the aqueous [FeCl4]⁻ ion (tetrahedral, sextet) was studied in ωB97M-V/SMD//B3LYP-D4 with no outer waters, where its Wiberg bond order from Fe to Cl equals 0.56.

the [FeCl(H2O)5]²⁺ complex in water (high-spin octahedral, S = 5/2) was studied in ωB97M-V/SMD//B3LYP-D4 with no outer waters, where its Wiberg bond order from Fe to Cl equals 0.66, its lowest Wiberg bond order from Fe to water equals 0.19 and its highest Wiberg bond order from Fe to water equals 0.24.